Calculated properties

Formula; Symmetry; Functional; Shear modulus (Hill average) [GPa]; Young's modulus (Hill average) [GPa]; Highest zone-centre vibration of the computed cell [cm⁻¹]; Poisson's ratio (Hill average); Longitudinal speed of sound in a polycrystal [km/s]; Transverse speed of sound in a polycrystal [km/s]
BaSrZr2O6; Fm-3m; MACE-MPA-0 (machine-learned potential); 86.69; 218.8; 779.7; 0.262; 6.968; 3.958